Simulation summary

1. gaseous Fe(CO)3(NCMe)⁻, doublet, anion of: (acetonitrile)tricarbonyliron: PBE0-D3(BJ)//ωB97X-D3(BJ) Eel(quartet) − Eel(doublet) 0.47 eV
2. gaseous RhF2Cl⁻, doublet, anion of: chlorodifluororhodium: r2SCAN-D4//ωB97X-D3(BJ) (remark: a ground state's spin is unsure) Eel(quartet) − Eel(doublet) 0.06 eV
3. gaseous RuHCl3⁻, doublet, anion of: trichlorohydridoruthenium: PBE0-D3(BJ)//ωB97X-D3(BJ) (remark: a ground state's spin is unsure) Eel(quartet) − Eel(doublet) -0.01 eV
4. gaseous W(C6H6)⁻, doublet, anion of: (benzene)tungsten: PBE0-D3(BJ)//ωB97X-D3(BJ) (remark: a ground state's spin is unsure) Eel(quartet) − Eel(doublet) 0.14 eV
5. gaseous W(PF3)2⁻, doublet, anion of: bis(trifluorophosphine)tungsten: B2GP-PLYP-D3(BJ)//ωB97X-D3(BJ) Eel(quartet) − Eel(doublet) 0.34 eV
6. gaseous Ru(chd)⁻, doublet, anion of: (1,3-cyclohexadiene)ruthenium: r2SCAN-D4//ωB97X-D3(BJ) Eel(quartet) − Eel(doublet) 0.33 eV
7. gaseous LaCp⁻, doublet, anion of: (cyclopentadienyl)lanthanum: r2SCAN-D4//ωB97X-D3(BJ) Eel(quartet) − Eel(doublet) 0.30 eV
8. gaseous Fe(CO)4⁺, doublet, cation of: tetracarbonyliron: B2GP-PLYP-D3(BJ)//ωB97X-D3(BJ) (remark: a ground state's spin is unsure) Eel(quartet) − Eel(doublet) 0.30 eV